Calculated properties

We ran r2SCAN meta-GGA on a (31-42) twin boundary in hcp rhenium (remark: not checked against measurements; may depend on the cell's size) and found that its work of separation is 5.50 J m-2.
We ran r2SCAN meta-GGA on the Σ51 (117)[1-10] symmetric tilt coincidence site lattice boundary in fcc Rh (remark: not checked against measurements) and found that its work of separation is 4.00 J m-2.
When the Σ39 (752)[-111] symmetric tilt grain boundary in bcc Mo is calculated with RPBE (remark: not checked against measurements), the work of separation is 3.74 J m-2.
We ran r2SCAN meta-GGA on the Σ9 (221)[1-10] symmetric tilt grain boundary in bcc Fe (remark: not checked against measurements; r2SCAN probably overstates its magnetism) and found that its work of separation is 3.92 J m-2.
When the Σ3 [1-10] (774)/(558) asymmetrical tilt grain boundary in bcc tungsten is calculated with RPBE (remark: not checked against measurements), the work of separation is 4.60 J m-2.
When the (55-1)/(117)[1-10] Σ3 asymmetric tilt GB in CsCl-structured RhAl is calculated with DFT (PBEsol) (remark: not checked against measurements), the work of separation is 3.63 J m-2.
We ran r2SCAN meta-GGA on a Σ33 (441) symmetric [1-10] tilt grain boundary in fcc silver (remark: not checked against measurements; a lower structure may exist; may depend on the cell's size) and found that its work of separation is 1.67 J m-2.
When the Σ3 (112)[1-10] symmetric tilt grain boundary in bcc Nb is calculated with DFT (PBEsol) (remark: not checked against measurements), the work of separation is 5.03 J m-2.
When the (323) twin boundary of C11b-WSi2 is calculated with RPBE (remark: not checked against measurements), the work of separation is 3.05 J m-2.
When the (-121) twin boundary in monoclinic HfO2 is calculated with r2SCAN meta-GGA (remark: not checked against measurements), the work of separation is 1.91 J m-2.
We ran r2SCAN meta-GGA on the Σ3 [1-10] (55-7)/(-1-13) ATGB in rocksalt MgO (remark: not checked against measurements) and found that its work of separation is 2.55 J m-2.
We ran r2SCAN meta-GGA on the fcc copper (111) junction containing 3 chlorine atoms per square nanometre at the interface (stack order bottom → top, close-packed atomic rows parallel, both electrodes aligned) (remark: this method missed its lab check; an idealized interface) and found that its W_sep at the weakest cut is 1.85 J m-2.
We ran RPBE on the (113) twin boundary in MnP-type NiSi (remark: not checked against measurements) and found that its work of separation is 2.18 J m-2.
When the Σ65 (970)[001] symmetric tilt grain boundary in bcc Ta is calculated with RPBE (remark: not checked against measurements; may depend on the cell's size), the work of separation is 3.74 J m-2.
When the Σ39 (111) twist grain boundary in fcc Ir is calculated with r2SCAN meta-GGA (remark: not checked against measurements), the work of separation is 4.16 J m-2.
When the bcc Mo(110)–fcc Cu(111) heterointerface (interfacial O, Γ = 7.8 atoms/nm²) (listed bottom to top, common cell with 11:14 surface unit cells, peak strain 1.7%, successive crystals' close-packed directions rotated 4°) is calculated with RPBE (remark: the same calculation in r2SCAN missed its lab check; an idealized interface), the W_sep at the weakest cut is 1.09 J m-2.
We ran r2SCAN meta-GGA on the Σ3 (110) twist grain boundary in diamond-cubic Ge (remark: not checked against measurements) and found that its work of separation is 1.83 J m-2.
When the CoSi2/N/CoSi2 stack (fluorite (111) leads, both Si-terminated, 3.3 N atoms/nm²) (stack order bottom → top, close-packed atomic rows parallel, both electrodes aligned) is calculated with DFT (PBEsol) (remark: the same calculation in r2SCAN missed its lab check; an idealized interface; a lower structure may exist), the W_sep at the weakest cut is 3.19 J m-2.
We ran DFT (PBEsol) on a pair of C40-TaSi2(0001) leads joined through 6.7 × 10¹⁴ atoms cm⁻² of chlorine (stacking from bottom to top, close-packed rows parallel) (remark: the same calculation in r2SCAN missed its lab check; an idealized interface; the parted faces rebuild) and found that its W_sep at the weakest cut is 0.78 J m-2.
We ran RPBE on the bcc W(110)–fcc Cu(111) heterointerface (interfacial N, Γ = 7 atoms/nm²) (listed bottom to top, common cell with 14:18 surface unit cells, peak strain 1.3%, successive crystals' close-packed directions rotated 6°) (remark: the same calculation in r2SCAN missed its lab check; an idealized interface; a lower structure may exist) and found that its W_sep at the weakest cut is 1.16 J m-2.
We ran DFT (PBEsol) on the (111)-oriented Al3Sc–F–Al3Sc sandwich with AuCu3-type leads and 3.5 interlayer atoms per nm² (stack order bottom → top, close-packed atomic rows parallel, both electrodes aligned) (remark: the same calculation in r2SCAN missed its lab check; an idealized interface; the parted faces rebuild) and found that its W_sep at the weakest cut is 1.90 J m-2.
When the Σ67 (337)[1-10] symmetric tilt grain boundary in rock-salt TiN is calculated with DFT (PBEsol) (remark: not checked against measurements), the work of separation is 3.11 J m-2.
When a (41-52) twin boundary in hcp ruthenium is calculated with RPBE (remark: not checked against measurements), the work of separation is 3.97 J m-2.
We ran RPBE on the Σ51 (117)[1-10] symmetric tilt grain boundary in fcc Au (remark: not checked against measurements) and found that its work of separation is 0.98 J m-2.
When the Σ37 (610)[001] symmetric tilt grain boundary in CsCl-type RuAl is calculated with r2SCAN meta-GGA (remark: not checked against measurements), the work of separation is 3.99 J m-2.
When the Mo-terminated A15 Mo3Si(001) / 7 O atoms per nm² / Mo2Si-terminated A15 Mo3Si(001) junction (stacking from bottom to top, close-packed rows parallel) is calculated with RPBE (remark: the same calculation in r2SCAN missed its lab check; an idealized interface), the W_sep at the weakest cut is 1.54 J m-2.
We ran RPBE on the Σ67 (337)[1-10] symmetric tilt grain boundary in rock-salt HfN (remark: not checked against measurements; may depend on the cell's size) and found that its work of separation is 2.14 J m-2.
We ran RPBE on the Σ37 (743)[-111] symmetric tilt grain boundary in fcc Al (remark: not checked against measurements) and found that its work of separation is 1.28 J m-2.
When the Σ5 (110)/(7-10)[001] asymmetric tilt grain boundary in diamond-cubic Si is calculated with HSE06 hybrid DFT (remark: not checked against measurements), the work of separation is 2.84 J m-2.
We ran DFT (PBEsol) on the Σ3 (111)[1-10] symmetric tilt grain boundary in rock-salt TaC (remark: not checked against measurements) and found that its work of separation is 8.85 J m-2.
When the hcp Ru(0001) / 7.3 N atoms per nm² / CsCl-type NiAl(110) junction (stack given from the bottom up, 13/7 in-plane cell matching, maximum strain 1.1%, parallel close-packed rows) is calculated with DFT (PBEsol) (remark: the same calculation in r2SCAN missed its lab check; an idealized interface; the parted faces rebuild; a lower structure may exist), the W_sep at the weakest cut is 2.82 J m-2.
When the Σ21 (4-21)[11-2] symmetric tilt grain boundary in diamond-cubic C is calculated with r2SCAN meta-GGA (remark: not checked against measurements), the work of separation is 5.89 J m-2.